Formula & Symmetry & Case & Functional & Remark & Result \\
\hline
Nb3Ni5Sb5 & C2 & neutral native niobium interstitial (Nb_i), 26-atom supercell, referenced to the pure elements & DFT (LDA) & doubtful: it includes the strain energy of another functional's geometry & formation energy 0.67 eV \\
Ta8Pt & Fmmm & - & DFT-r2SCAN & - & density of states within about 0.2 eV of the Fermi level 0.832 states/eV per atom \\
TaCo & P63/mmc & - & PBEsol+DMFT & - & largest lasting moment of a d shell in the paramagnet 0.173 μB; largest instantaneous moment of a d shell 1.469 μB; mass enhancement of the quasiparticles 1.198 \\
AuRhO2 & P63/mmc & (10-10) surface, 10.6 Å film & MACE-MPA-0 (machine-learned potential) & - & surface energy 0.80 J/m2 \\
Ba3LaRu2O9 & P63/mmc & oxygen-site nitrogen (N_O) (6-fold site), on 1 of 18 sublattice sites & PBEsol0 & - & net spin moment of the cell 7 μB; largest spin moment on one atom 1.559 μB \\
YAlSi & I41md & - & SOGGA & - & density of states within about 0.2 eV of the Fermi level 0.129 states/eV per atom \\
V2MoMn & F-43m & (110) surface, 6.2 Å film & DFT-r2SCAN & - & surface energy 3.14 J/m2 \\
Ru3Rh(1 0 0) slab & Imm2 & 8.1 Å thin film & DFT-PBEsol & - & work function 4.56 eV \\
zinc gallium telluride & I-42m & - & PET-MAD-S 1.6 (machine-learned potential) & - & formation energy -0.48 eV/atom \\
TaNi9Zn2 & P4/mmm & zinc-site gallium (Ga_Zn), on 1 of 8 sublattice sites & SOGGA & - & density of states within about 0.4 eV of the Fermi level 0.966 states/eV per atom; spin polarisation near the Fermi level -26.39 %; net spin moment of the cell 6.637 μB; largest spin moment on one atom 0.376 μB \\
Zr3Pt3Al2Ga & Amm2 & - & DFT-r2SCAN & doubtful: it relaxed to a cell whose proportions differ from the given one's by over 8% & calculated band gap 0.00 eV \\
BaIrP(0 0 1) slab & Cmce & 11.5 Å thin film & r²SCAN+rVV10 & - & density of states within about 0.2 eV of the Fermi level 0.832 states/eV per atom \\